Crystal & System & Method & Remark & Energy of the 5th of 5 peaks in the oxygen K-edge X-ray absorption spectrum [eV] \\
\hline
low-density a-InGaZnO4 model with ρ = 5.24 g·cm⁻³ & O atom (neighbours Ga at 1.88 Å (which has 4 O), Ga at 1.92 Å (5 O), In at 2.11 Å (4 O); 3.41 Å from the defect) at an O vacancy (charge 0; the missing O was bonded to 2 In and 2 Zn; nearest metals In at 1.8 Å, In at 2.2 Å, Zn at 2.5 Å and Zn at 2.6 Å), spectral broadening 1 eV, measured ZnO peak used as the energy calibration standard & r²SCAN with a full core hole & such values missed their lab check; a learned potential made the glass & 547.4 \\